First-principles data

Cl on an interfacial Si site (coincidence interface, Si-terminated CoSi2(111) / Ti(0001)), one solute atom per 0.86 nm², matched at 7:12 surface cells, rotated by 10.9°, Ti strained by -2.2% and -2.2% / r²SCAN (remark: not checked against measurements; an idealized interface, with no sites tried inside the Ti; the partner has distorted; the fracture surfaces are metastable; the host has moments that may be an artifact; the interface was relaxed in a higher electronic state; the conductor would break within itself first) / surface segregation energy of a substitutional solute from bulk CoSi2 onto the CoSi2 fracture surface (< 0 when bound): -3.62 eV
Cl occupying an interfacial Si site in the coincidence-matched Si-terminated CoSi2(111)/N-terminated WC-type TaN(0001) heterostructure, one solute atom per 0.86 nm², matched at 7:12 surface cells, rotated by 10.9°, TaN strained by -2.2% and -2.2% / r²SCAN (remark: not checked against measurements; an idealized interface, with no sites tried inside the TaN; a lower structure may exist; the clean interface may be only metastable; the conductor would break within itself first; the fracture surfaces are metastable) / surface segregation energy of a substitutional solute from bulk CoSi2 onto the CoSi2 fracture surface (< 0 when bound): -3.62 eV
As_Si substitutional defect at the coincidence-site-lattice interface of Si-terminated CoSi2(111) with β-phase Si3N4(0001), one solute atom per 0.49 nm², matched at 4:1 surface cells, rotated by 0°, Si3N4 strained by -1.2% and -1.2% / r²SCAN (remark: not checked against measurements; an idealized interface, with no sites tried inside the Si3N4; the fracture surfaces are metastable) / surface segregation energy of a substitutional solute from bulk CoSi2 onto the CoSi2 fracture surface (< 0 when bound): -1.50 eV
P on an interfacial Si site (coincidence interface, Si-terminated CoSi2(111) / Ru(0001)), one solute atom per 0.86 nm², matched at 7:13 surface cells, rotated by 5.2°, Ru strained by 2% and 2% / r²SCAN (remark: not checked against measurements; an idealized interface, with no sites tried inside the Ru; the conductor would break within itself first) / free-surface segregation energy from a substitutional site in bulk CoSi2 (negative if bound) (solute on the Ru fracture surface): -0.91 eV
Cl substituting for Si at the coincidence interface of Si-terminated CoSi2(111) with N-terminated wurtzite AlN(000-1), one solute atom per 1.10 nm², matched at 9:13 surface cells, rotated by 13.9°, AlN strained by 0.7% and 0.7% / r²SCAN (remark: not checked against measurements; an idealized interface, with no sites tried inside the AlN; may not be fully relaxed; the conductor would break within itself first) / surface segregation energy of a substitutional solute from bulk CoSi2 onto the CoSi2 fracture surface (< 0 when bound): -3.66 eV
Co substituting for Si at the coincidence interface of Si-terminated CoSi2(111) with two sheets of graphene, one antisite atom per 1.10 nm², matched at 3:7 surface cells, rotated by 10.9°, graphene strained by 0.1% and 0.1% / r2SCAN+rVV10 (remark: not checked against measurements; an idealized interface, with no sites tried inside the graphene) / E_seg^FS, antisite from bulk CoSi2 to the CoSi2 fracture surface (negative = binding): -0.95 eV